| Compound | Symmetry | Case | experiment | Theory | Result |
|---|---|---|---|---|---|
| orthorhombic zinc tin nitride | Pna2<sub>1</sub>, no. 33 | - | - | r²SCAN | cell volume per atom 13.5 A^3/atom |
| N1 Te1 Zr1 | R-3m, no. 166 | - | - | r²SCAN | ΔE<sub>f</sub> -1.33 eV atom⁻¹ |
| α-tetraselenium tetranitride | - | - | NSe (phase not stated): formation enthalpy = 177 kJ/mol (298 K) | r²SCAN+rVV10 | ΔE<sub>f</sub> 0.81 eV atom⁻¹ |
| Bi1 Li2 Nb1 O6 | R3, no. 146 | - | - | r²SCANh | calculated lowest direct bandgap 3.05 eV; density 6.29 g/cm³; energy relative to the most stable decomposition products 47 meV per atom |
| Al3 Fe1 Nb1 Sc1 | R-3m, no. 166 | - | - | r²SCAN | bulk modulus 125 GPa |
| As1 N1 V3 | Cmcm, no. 63 | - | - | r²SCAN | ΔE<sub>f</sub> -0.86 eV atom⁻¹ |
| In1 Sb8 Si32 | R-3m, no. 166 | - | - | r²SCAN | magnetic moment 0.00 μ_B/atom |
| Cs1 Cu2 Nb1 S2 Se2 | Cc, no. 9 | - | - | r²SCAN+rVV10 | ΔE<sub>f</sub> -0.96 eV atom⁻¹ |
| sodium aluminate | I-42d, no. 122 | - | NaAlO2 (Pna21): formation enthalpy = -1137.3 kJ/mol (298 K) | r²SCAN | ΔE<sub>f</sub> -2.82 eV atom⁻¹ |
| W2NiRhB2 | Pmn21 | (112) surface, no spin | - | r²SCAN | surface energy γ 2.92 J/m^2 |
| Na1 Si4 Y3 | Pmmn, no. 59 | - | - | r²SCAN | density 3.77 g/cm³; energy relative to the most stable decomposition products 16 meV per atom; cohesive energy 4.70 eV atom⁻¹; DOS at the Fermi level 0.43 per eV per atom |
| Cl2 Cs2 Pd1 Rb2 Te2 (110) | Pbam, no. 55 | another cut of the same face | - | r²SCAN+rVV10 | surface energy γ 0.35 J/m^2 |
| K1 Mo3 Se3 | P6<sub>3</sub>/m, no. 176 | - | - | r²SCAN+rVV10 | ΔE<sub>f</sub> -0.83 eV atom⁻¹ |
| Al5 Co6 Y7 | Pmn2<sub>1</sub>, no. 31 | - | - | r²SCAN | ΔE<sub>f</sub> -0.29 eV atom⁻¹ |
| F12 Hg1 Li2 Sn2 | R-3, no. 148 | - | - | r²SCAN+rVV10 | cell volume per atom 12.3 A^3/atom |
| Ba1 Ga2 Li2 N4 Sr1 | P2<sub>1</sub>, no. 4 | - | - | r²SCAN | magnetic moment 0.00 μ_B/atom |